When C on B's site next to a vacancy of B in BN (F-43m) (charge -1, spin 1/2, about Cs symmetry, nucleus: B with 4 N at 1.48 to 1.60 Å, 3.05 Å from the atom with the most spin, mean of 2 alike) is calculated with DD-PBE0 on HSE06 geometries, the ¹¹B isotropic HFCC is -3.21 MHz, the dipolar hyperfine coupling T of ¹¹B (A∥ = a_iso + 2T) is 0.66 MHz, the nuclear quadrupole coupling constant of ¹¹B is -1.22 MHz and the Voronoi spin population of the atom is -0.002 electrons.